With PBE0-D3(BJ), we obtain for gaseous CH2CHCHCCH2 a d_min(C-H) of 1.080 angstrom, a d_max(C-H) of 1.09 angstrom, a shortest C–C bond of 1.300 angstrom and a longest bonded C-C distance of 1.45 angstrom.